Simulation summary

[HISS] Cs2K2HgSb2(11-20) slab (space group R-3m, rhombohedral), 15.2 Å thick film: E_vac − E_VBM = 3.2 eV